DFT results

clean (111) surface of rhodium, Cl atom (bonded to 3 Rh of the surface) of the adsorbed product of the step SiCl4 → SiCl3* + Cl*, adsorbed at an areal density of 1.01/nm²; r²SCAN ΔSCF on r²SCAN+rVV10 geometries (remark: its lab check passed, but had no case like this; the product may have lower forms); binding energy of the Cl 2p3/2 photoemission line (zero at the Fermi level, calibrated using one measured line): 198.56 eV